Computed values

## Li2TiN2 (space group P-3m1)
HSE06 results
net spin moment: 0.00 μ_B/atom